Formula, Space group, System, Method, Remark, Result
CH3CH2CH2C(a) → CH3CH2CHC(a) + H(a) on the Ru(10-15) facet, -, -, rev-vdW-DF2, not checked against measurements, reaction energy at infinite separation of the adsorbed species -0.35 eV
tetragonal (P42/nmc) HfO2:Gd with Gd at a cation-site fraction of 12.5% and compensating V_O at an O-site fraction of 3.12%, -, "film constrained in plane to the (001) net of the polar phase, biaxially strained by 0%, own lowest-energy orientation, alloy modeled by one Hf28Gd4O62 SQS", LDA, "the same calculation in r2SCAN+rVV10 missed its lab check; the tetragonal cell is distorted, and is tetragonal only on average", "εr^S (static, mean) 26.6; ε⊥ at constant strain (4-fold axis in-plane) 29.8; lowest principal static dielectric constant at constant strain 22.0; intermediate principal static dielectric constant at constant strain 27.2; greatest principal value of the static relative permittivity tensor at zero strain change 30.5"
RuSi, Pm-3m, "(111) face, outer planes as cut: Ru/Si/Ru/Si at depths of 0.0/0.8/1.7/2.5 Å", rev-vdW-DF2, not checked against measurements, work function 4.73 eV
an interstitial O2 molecule in amorphous In-Ga-Zn oxide (In:Ga:Zn = 1:4:1), -, "at a site beside a void where it rests at charge 0 as a triplet O2 molecule, with O bonded to no metal, and O bonded to In at 2.62 Å, Fermi level at the conduction band minimum, against O2 gas", HSE06, "a learned potential made the glass; not checked against measurements, and a related check on crystals missed; without dispersion; one site in one model", defect formation energy E^f[X^q] for q = -1 0.42 eV; defect formation energy E^f[X^q] for q = -2 -0.41 eV
clean Ag(111) single-crystal surface, -, "ordered monolayer of the phosphonic acid C10H6F17O3P (R-PO(OH)2 → RPO3H* + ½ H2, R = 1H,1H,2H,2H-perfluorodecyl)", optB88-vdW on rev-vdW-DF2 geometries, this kind of calculation missed its lab check, "grafting density σ with minimum energy per molecule (σ = 2.32, 2.78 or 3.47) 3.47 molecules/nm²"
amorphous phase of SiO2, -, "reaction Si-O + NH3 → Si-NH2 + H-O of one molecule with one Si-O bond, site selected as typical, Si–O distance 1.63 Å, first shell of 4 O for the attacked Si and 2 Si for the leaving O, Si–O–Si = 126°", r2SCAN+rVV10, a learned potential made the glass; other bonds change too, zero-point contribution to the precursor-state energy (referenced to the gas-phase molecule and pristine glass) 0.19 eV
low-density amorphous structure of InGaZnO4 at 5.53 grams per cubic centimetre, -, "O atom (bonded to 1 In and 2 Ga; 3.08 Å from the defect) at interstitial H (charge +1; as a hydroxyl; nearest metals In at 2.6 Å, In at 2.6 Å, In at 2.7 Å, Ga at 2.8 Å and Ga at 2.8 Å)", HSE06 on r2SCAN geometries, such values missed their lab check; a learned potential made the glass; includes a lasting rearrangement of the glass, NQCC C_Q for ¹⁷O 5.79 MHz
gas-phase DEA channel Ir(NH2)3 + e⁻ → Ir(NH2)2⁻ + NH2, -, -, B2GP-PLYP-D3(BJ)//ωB97X-D3(BJ), not checked against measurements; spin-contaminated, thermodynamic energy threshold E_thr at 0 K 2.36 eV
Pca2_1 HfO2 (101) slab in vacuum (8 cation layers), -, "polar axis: c, surface substitution: O by NH, 3 per face, cell area: 36 Å²", one-shot HSE06 on r2SCAN+rVV10 orbitals and geometries, not checked against measurements; it may have no barrier to the lower form; sensitive to the arrangement of H; only metastable; the k-mesh can miss a band edge, "electron affinity (EA) based on the bulk conduction band edge, on the face with positive polarisation charge -0.43 eV; electron affinity of the P− face measured from the bulk EC 1.42 eV"
amorphous In-Zn-O with In:Zn = 1:2, -, "O atom (bonded to 3 In and 1 Zn; 2.87 Å from the defect) at an O vacancy holding one H (charge +1; as H on metal; the missing O was bonded to 2 In and 2 Zn; nearest metals Zn at 1.9 Å, In at 2.1 Å, In at 2.3 Å, Zn at 2.9 Å and Zn at 3.5 Å)", HSE06 on r2SCAN geometries, "such values missed their lab check; a learned potential made the glass; the sign means little, as η is near 1", NQCC C_Q for ¹⁷O 2.42 MHz
h-BN, P63/mmc, "vacancy of N, at the measured lattice, charge +1, atom: N with 3 B at 1.41 to 1.48 Å, 2.5 Å from the defect", PBEsol ΔSCF on r2SCAN geometries, such values missed their lab check, N 1s core-level shift relative to the perfect crystal 1.23 eV
step in which adsorbed CH3 and adsorbed O react to give adsorbed CH2 and adsorbed OH on Ir(211), -, -, r2SCAN+rVV10//rev-vdW-DF2, not checked against measurements, reaction energy at infinite separation of the adsorbed species -0.16 eV
GaN, -, "B_Ga–As_N pair, most stable geometry for each charge state", HSE06, not checked against measurements, "(+1/0) charge transition level above the VBM at -1.5% hydrostatic volume change 0.640 eV; (+1/0) charge transition level above the VBM at +1.5% hydrostatic volume change 0.659 eV; CTL (+1/0) referenced to the valence band edge, -2% in-plane biaxial strain on (001) 0.613 eV; CTL (+1/0) referenced to the valence band edge, +2% in-plane biaxial strain on (001) 0.594 eV; ε(+1/0) − E_VBM for the lowest-energy orientation under [100] uniaxial stress at -1% strain 0.578 eV; ε(+1/0) − E_VBM for the lowest-energy orientation under [100] uniaxial stress at +1% strain 0.617 eV"
gas-phase dissociation GaH2(OEt)⁻ → GaH2 + OEt⁻, -, -, ωB97M-V//ωB97X-D3(BJ), not checked against measurements, D(0 K) 2.63 eV
"TiN(111) slab capped by a complete O plane in place of the next N plane, with one O–H bond per three capping O atoms", -, "Cl atom (bonded to Mo; one of 2 alike) of intact adsorbed MoOCl4, at a coverage of 1.08/nm²", RPBE ΔSCF on r2SCAN+rVV10 geometries, "not checked against measurements; an idealized termination; a bond of the surface opens; a charge-transfer final state, so the main line may lie higher", ΔBE(Cl 2p3/2) vs. Cl bonded to Mo in MoOCl4(g) (adsorbate-free surface work function Φ added) -4.19 eV
amorphous In-Ga-O with In:Ga = 1:5, -, "O atom (bonded to 3 Ga; 2.54 Å from the defect) at an O vacancy holding one H (charge +1; as H on metal; the missing O was bonded to 3 Ga; nearest metals Ga at 1.8 Å, Ga at 1.8 Å, Ga at 2.2 Å, Ga at 3.5 Å and Ga at 3.9 Å)", r2SCAN, "not checked against measurements; a learned potential made the glass; without the cell's charged background, about 0.2 eV higher per unit of positive charge; with the core hole its sign may differ", initial-state O 1s core-level binding energy shift relative to the O average in the defect-free film 1.24 eV; initial-state oxygen 1s core-electron binding energy minus that of the same atom without the defect 0.47 eV